Simulation summary

Task: estimate the DFT-r2SCAN result for the gallium–nitrogen complex (Ga_Al–N_i) in 2H-aluminum nitride (charge +3, C1 symmetry, atom: the defect's N, with 1 N and 1 Al as neighbours) (remark: the structure may be metastable in r2SCAN).
Answer: bond angle N-N-Al 105 degrees